DFT results

amorphous InGaZnO4, Ga atom (with a share of the trapped electrons; neighbours O at 1.90, 1.92 and 1.94 Å; nearest metal Zn at 2.59 Å; 3.98 Å from the defect) at an O vacancy holding one H (charge -1; as H on metal; the missing O was bonded to 1 In, 2 Ga and 1 Zn; nearest metals Ga at 1.8 Å, Ga at 2.1 Å, In at 2.3 Å, Zn at 2.4 Å and In at 3.7 Å) / HSE06 ΔSCF on r2SCAN geometries (remark: not checked against measurements; a learned potential made the glass; metals trap two of the electrons, and in HSE06 such forms are almost never as stable as charge +1; without the cell's charged background, about 0.2 eV higher per unit of positive charge) / gallium 2p core-level binding energy minus its mean value in the film without defects: -0.52 eV
surface-bound BH2N(C(CH3)(NCH(CH3)2))(CH(CH3)2) on the Cu(111) slab / detailed balance with unit sticking on optB88-vdW//rev-vdW-DF2 (remark: the same calculation in rev-vdW-DF2 missed its lab check on binding energies) / lg(k_des/s⁻¹) at T = 200 °C: 8.2 / lg(k_des/s⁻¹) at T = 300 °C: 10.2 / lg(k_des/s⁻¹) at T = 400 °C: 11.6
amorphous SiO2 with a surface OH density of 4.1 nm⁻², band of the Si-O stretch of O bonded to Mo and Si (mixed with the symmetric Mo-O stretch of O bonded to Mo and Si; one mode per cell) at the reacting site after the step O-H* + O-MoCl4* → (O)2MoCl3* + HCl (earlier: MoCl5 binds at O-H and loses Cl as HCl), simulation cell of 1.5 nm² / r2SCAN+rVV10 (remark: such values missed their lab check in r2SCAN+rVV10; one small patch, and a learned potential made the glass; the product may have lower forms) / harmonic wavenumber: 1026 1/cm / harmonic vibrational frequency upon H-to-D isotopic substitution: 1023 1/cm
removal of NCO from gaseous Zn(NCO)2 to leave Zn(NCO) / r2SCAN-D4//ωB97X-D3(BJ) (remark: not checked against measurements) / bond dissociation energy at 0 K: 4.25 eV